Calculated properties

| crystal | system | theory | remark | amount fraction at the temperature at which the equilibrium vapour pressure is 1 Torr |
|---|---|---|---|---|
| gaseous Zn2(C5Me5)2 in the saturated vapor over solid Zn2(C5Me5)2 | 2 formula units per primitive cell of the P-1 molecular crystal | r2SCAN+rVV10//rev-vdW-DF2 | the same calculation in rev-vdW-DF2 missed its lab check on differences between like compounds; melting and decomposition are ignored; a very soft mode may overstate the entropy and pressure | 1 |
| gaseous W2Br8S2 in the saturated vapor over solid W2Br8S2 | 2 formula units per primitive cell of the P21/c molecular crystal | PBE0-D4//rev-vdW-DF2 | the same calculation in rev-vdW-DF2 missed its lab check on differences between like compounds; melting and decomposition are ignored; the crystal's vibrations may need more k-points | 1.1e-07 |
| gaseous GaCl2H in the saturated vapor over solid Ga2Cl4H2 | 2 formula units per primitive cell of the C2/c molecular crystal | r2SCAN-D4//rev-vdW-DF2 | the same calculation in rev-vdW-DF2 missed its lab check on differences between like compounds; melting and decomposition are ignored; a very soft mode may overstate the entropy and pressure | 0.00041 |
| gaseous CuC5F6HN2 in the saturated vapor over solid Cu3(C5HF6N2)3 (C5HF6N2 has SMILES FC(F)(F)c1cc(C(F)(F)F)[n-]n1) | 2 formula units per primitive cell of the P-1 molecular crystal | r2SCAN-D4//rev-vdW-DF2 | the same calculation in rev-vdW-DF2 missed its lab check on differences between like compounds; melting and decomposition are ignored; this method overstates metal-organics' vapor pressures, on average over tenfold; a very soft mode may overstate the entropy and pressure | 2.4e-20 |
| gaseous Ga2(mmp)2Cl4 in the saturated vapor over solid Ga2(mmp)2Cl4 | 2 formula units per primitive cell of the P21/c molecular crystal | r2SCAN-D4//rev-vdW-DF2 | the same calculation in rev-vdW-DF2 missed its lab check on differences between like compounds; melting and decomposition are ignored; this method overstates metal-organics' vapor pressures, on average over tenfold | 1 |
| gaseous Ga2(dmae)2Cl4 in the saturated vapor over solid Ga2(dmae)2Cl4 | molecular crystal, space group P21/c, 2 formula units per primitive cell | r2SCAN+rVV10//rev-vdW-DF2 | the same calculation in rev-vdW-DF2 missed its lab check on differences between like compounds; melting and decomposition are ignored | 0.69 |
| gaseous TaC13H31O5 in the saturated vapor over solid Ta2(OiPr)8(OMe)2 | molecular crystal, space group P-1, 1 formula unit per primitive cell | r2SCAN-D4//rev-vdW-DF2 | the same calculation in rev-vdW-DF2 missed its lab check on differences between like compounds; melting and decomposition are ignored; this method overstates metal-organics' vapor pressures, on average over tenfold; a very soft mode may overstate the entropy and pressure | 0.46 |
| gaseous Zn2(C6H14NO)2(Et)2 in the saturated vapor over solid Zn2(C6H14NO)2(Et)2 (C6H14NO has SMILES CC([O-])CCN(C)C) | 2 formula units per primitive cell of the P-1 molecular crystal | r2SCAN+rVV10//rev-vdW-DF2 | the same calculation in rev-vdW-DF2 missed its lab check on differences between like compounds; melting and decomposition are ignored; the volume may be wrong, to judge by measurements | 1 |
| gaseous YC12H42N3Si6 in the saturated vapor over solid Y2(C4H14NSi2)6 (C4H14NSi2 has SMILES C[SiH](C)[N-][SiH](C)C) | 2 formula units per primitive cell of the P-1 molecular crystal | PBE0-D4//rev-vdW-DF2 | the same calculation in rev-vdW-DF2 missed its lab check on differences between like compounds; melting and decomposition are ignored; this method overstates metal-organics' vapor pressures, on average over tenfold | 1 |
| gaseous NbF5 in the saturated vapor over solid Nb4F20 | molecular crystal, space group C2/m, 1 formula unit per primitive cell | r2SCAN-D4//rev-vdW-DF2 | the same calculation in rev-vdW-DF2 missed its lab check on differences between like compounds; melting and decomposition are ignored | 0.058 |
| gaseous Zn2(S2CNEt2)4 in the saturated vapor over solid Zn2(S2CNEt2)4 | 2 formula units per primitive cell of the P21/c molecular crystal | rev-vdW-DF2 | this method missed its lab check on differences between like compounds; melting and decomposition are ignored; this method overstates metal-organics' vapor pressures, on average over tenfold; this functional's sublimation energies depend on the pseudopotentials | 2.1e-06 |
| gaseous CuC10H21N2 in the saturated vapor over solid Cu2(C10H21N2)2 (C10H21N2 has SMILES CCC(C)N=C(C)[N-]C(C)CC) | molecular crystal, space group C2/c, 2 formula units per primitive cell, an ordered model of a disordered crystal | PBE0-D4//rev-vdW-DF2 | the same calculation in rev-vdW-DF2 missed its lab check on differences between like compounds; melting and decomposition are ignored; this method overstates metal-organics' vapor pressures, on average over tenfold; the crystal's structure is less sure, from a coarse mesh; a very soft mode may overstate the entropy and pressure | 7.5e-22 |